First-principles data

formula, symmetry, case, theory, remark, result, experiment
ordered RuGe₀.₂₅Si₀.₇₅, R3, -, LDA, -, crystal density 8.937 g/cc; avg. NN distance rNN 2.386 angstrom; a 6.630 angstrom; c-axis lattice parameter 8.217 angstrom; average nearest-neighbor distance at the 13-coordinate Ru site 2.693 angstrom, -
Sn₄SOSeTe, Pm, -, rVV10, -, crystal density 5.383 g/cc; avg. NN distance rNN 2.573 angstrom; a 4.915 angstrom; b lattice parameter 4.033 angstrom; c-axis lattice parameter 11.39 angstrom; β (conventional cell) 94.95 degrees, -
Sr₃HfSn₂O₉, P4/mmm, -, r2SCAN, -, crystal density 6.705 g/cc; avg. NN distance rNN 2.203 angstrom; a 4.086 angstrom; c-axis lattice parameter 12.21 angstrom; average nearest-neighbor distance at the 6-coordinate Sn site 2.038 angstrom, -
AuBiTe₂O₈, P2, -, PBEsol, -, crystal density 7.205 g/cc; avg. NN distance rNN 1.964 angstrom; a 5.205 angstrom; b lattice parameter 6.629 angstrom; c-axis lattice parameter 5.387 angstrom; β (conventional cell) 101.9 degrees, -
lithium scandium tetrafluoride (LiScF₄), R-3m, -, PBE, -, crystal density 3.080 g/cc; avg. NN distance rNN 2.124 angstrom; a 3.723 angstrom; c-axis lattice parameter 17.23 angstrom; average nearest-neighbor distance at the 2-coordinate Sc site 2.000 angstrom, -
Sb2VFeO6, R3, -, PBEsol, not the ground state, crystal density 6.006 g/cc; avg. NN distance rNN 1.956 angstrom; a 5.580 angstrom; c-axis lattice parameter 13.73 angstrom; average nearest-neighbor distance at the 6-coordinate V site 1.970 angstrom, -
K2NiF4-type barium orthoplumbate, -, -, PBE, -, crystal density 7.001 g/cc; avg. NN distance rNN 2.305 angstrom; a 4.392 angstrom; c-axis lattice parameter 13.43 angstrom; average nearest-neighbor distance at the 6-coordinate Pb site 2.193 angstrom, "density 7.34 g/cm³ (tetragonal), a = 4.296, c = 13.3 Å (K2NiF4 type)"
Li₆CS, P-6m2, -, PBEsol, -, crystal density 1.490 g/cc; avg. NN distance rNN 2.151 angstrom; a 3.938 angstrom; c-axis lattice parameter 7.110 angstrom; average distance from the Li site to its first coordination shell 2.416 angstrom, -
CaZnF₄, P4/mmm, -, PBE, -, crystal density 4.042 g/cc; avg. NN distance rNN 2.268 angstrom; a 3.739 angstrom; c-axis lattice parameter 5.332 angstrom; average nearest-neighbor distance at the 8-coordinate Zn site 2.254 angstrom, -
AlAg, P4/nmm, -, PBEsol, -, crystal density 6.881 g/cc; avg. NN distance rNN 2.715 angstrom; a 3.439 angstrom; c-axis lattice parameter 5.504 angstrom; average nearest-neighbor distance at the 10-coordinate Ag site 2.795 angstrom, -
bismuth dioxide (BiO₂), P4₂/mnm, relaxed from Imma, r2SCAN, -, crystal density 8.656 g/cc; avg. NN distance rNN 2.224 angstrom; a 5.111 angstrom; c-axis lattice parameter 3.539 angstrom; closest interatomic contact involving bismuth 2.224 angstrom, -
Ag₄AuCuSn₂, Amm2, -, PBEsol, -, crystal density 10.96 g/cc; avg. NN distance rNN 2.849 angstrom; a 4.673 angstrom; b lattice parameter 5.784 angstrom; c-axis lattice parameter 10.42 angstrom; average nearest-neighbor distance at the 12-coordinate Ag site 2.919 angstrom, -
PtPdTe₄, P2₁/c, -, rev-vdW-DF2, -, crystal density 9.157 g/cc; avg. NN distance rNN 2.732 angstrom; a 6.654 angstrom; b lattice parameter 6.631 angstrom; c-axis lattice parameter 6.675 angstrom; β (conventional cell) 90.87 degrees, -
LiCo₂Sn, Fm-3m, -, PBEsol, -, crystal density 8.068 g/cc; avg. NN distance rNN 2.534 angstrom; a 5.853 angstrom; average nearest-neighbor distance at the 8-coordinate Co site 2.534 angstrom, -
WNbIrPt, Pmm2, -, r2SCAN, -, crystal density 17.73 g/cc; avg. NN distance rNN 2.764 angstrom; a 2.785 angstrom; b lattice parameter 4.551 angstrom; c-axis lattice parameter 4.906 angstrom; average nearest-neighbor distance at the 12-coordinate Nb site 2.803 angstrom, -
Ti3AlN, Pm-3m, +3% uniaxial strain along [110], PBEsol, -, crystal density 4.461 g/cc; avg. NN distance rNN 2.205 angstrom; shortest Al–neighbor distance in the first coordination shell 2.861 angstrom; distance from Al to its farthest first-shell neighbor 2.976 angstrom; mean lateral strain ε_lat -1.100 %, -